Calculated properties

According to r2SCAN with half a core hole, an O atom (neighbours Ga at 1.81 Å (which has 4 O), In at 2.05 Å (5 O), In at 2.13 Å (6 O)) in a-InGaZnO4 (cooling rate 3 K/ps) (pristine structure from quench run 7, 1 eV line broadening, absolute energy scale set by the measured peak of ZnO) (remark: not checked against measurements; a learned potential made the glass) has an O K-edge XAS peak cross-section (1st of 2 peaks) of 1.28 Mb and a peak absorption cross section at the oxygen K edge (2nd peak out of 2) of 1.06 Mb.